Within transition-state theory on PBE0-D3(BJ), the gas-phase reaction Cu(thd)2 + H2 → CuH(thd) + Hthd (thd: 2,2,6,6-tetramethyl-3,5-heptanedionato) (remark: not checked against measurements; the saddle lies below the separated products; oxidative addition wasn't searched) is found to have a lg(k′/s⁻¹) at 200 °C and 100 Pa coreactant partial pressure, pseudo-first-order of -8.4, a lg(k′/s⁻¹) at 300 °C and 100 Pa coreactant partial pressure, pseudo-first-order of -6.1 and a lg(k′/s⁻¹) at 400 °C and 100 Pa coreactant partial pressure, pseudo-first-order of -4.6.
the gas-phase reaction Se(OtBu)2 + H2O → Se(OH)(OtBu) + tBuOH was studied in transition-state theory on ωB97M(2)//PBE0-D3(BJ) (remark: not checked against measurements; the barrier from the reactants' complex may be much higher), where its lg(k′/s⁻¹) at 200 °C and 100 Pa coreactant partial pressure, pseudo-first-order equals -13.1, its lg(k′/s⁻¹) at 300 °C and 100 Pa coreactant partial pressure, pseudo-first-order equals -10.4 and its lg(k′/s⁻¹) at 400 °C and 100 Pa coreactant partial pressure, pseudo-first-order equals -8.5.